First-principles data

When MoF6 adsorbed on a full inhibitor layer of trimethoxy(propyl)silane (bound by Si(nPr)(OMe)3 → SiC5H13O2* + CH2O* + ½ H2; 2.0 per nm²), less one molecule per cell, on clean tungsten (110) surface (1.48 nm² surface unit cell, gas-phase pressure of 10 Pa) is calculated with transition-state theory on rev-vdW-DF2//r2SCAN+rVV10 (remark: not checked against measurements; the reference layer relaxed to a lower form; with estimated vibrations), the log10(equilibrium coverage) of the molecularly adsorbed species at 400 °C, as a fraction of sites and with reactions neglected is 0.0.

We ran transition-state theory on optB88-vdW//r2SCAN+rVV10 on NH3 adsorbed on a full inhibitor layer of (dimethylamino)trimethylsilane (bound by SiMe3(NMe2) + H* → SiC3H9* + C2H7N; 2.8 per nm²) on amorphous SiO₂ with 4.1 OH/nm² (1.45 nm² surface unit cell, gas-phase pressure of 10 Pa) (remark: r2SCAN+rVV10 missed its lab check on layers' densities and losses; one patch of a glass that a learned potential made; the slab has a lower form) and found that its log10(equilibrium coverage) of the molecularly adsorbed species at 250 °C, as a fraction of sites and with reactions neglected is -7.6.

When bis(cyclopentadienyl)dihydridomolybdenum adsorbed on a full inhibitor layer of (dimethylamino)trimethylsilane (bound by SiMe3(NMe2) + H* → SiC3H9* + C2H7N; 2.7 per nm²) on amorphous Al₂O₃ with 7.2 OH/nm² (1.11 nm² surface unit cell, gas-phase pressure of 10 Pa) is calculated with transition-state theory on HSE06-D3(BJ)//r2SCAN+rVV10 (remark: not checked against measurements; one patch of a glass that a learned potential made; the slab has a lower form; with estimated vibrations), the log10(equilibrium coverage) of the molecularly adsorbed species at 250 °C, as a fraction of sites and with reactions neglected is -6.8.

We ran transition-state theory on r2SCAN+rVV10 on bis(ethylcyclopentadienyl)ruthenium adsorbed on a full inhibitor layer of 2,2,6,6-tetramethyl-3,5-heptanedione (enol) (bound by Hthd + NH2* → C11H19O2* + NH3; 1.7 per nm²) on amorphous Si3N4 with 4.3 NH2 and 4.3 NH per nm² (1.16 nm² cell, gas at 10 Pa) (remark: not checked against measurements; one patch of a glass that a learned potential made; the slab has a lower form; with estimated vibrations) and found that its log10(equilibrium coverage) of the molecularly adsorbed species at 250 °C, as a fraction of sites and with reactions neglected is -7.7.

When bis(ethylcyclopentadienyl)ruthenium adsorbed on a full inhibitor layer of C6H6 (bound by C6H6 → C6H6*; 2.5 per nm²) on bare Ru(0001) (1.57 nm² cell, gas at 10 Pa) is calculated with transition-state theory on rev-vdW-DF2//r2SCAN+rVV10 (remark: not checked against measurements; with estimated vibrations), the log10(equilibrium coverage) of the molecularly adsorbed species at 250 °C, as a fraction of sites and with reactions neglected is -8.5.

When butylsilane adsorbed on bare TiN(100) (1.16 nm² cell, gas at 10 Pa) is calculated with transition-state theory on r2SCAN+rVV10 (remark: not checked against measurements), the log10(equilibrium coverage) of the molecularly adsorbed species at 250 °C, as a fraction of sites and with reactions neglected is -3.5.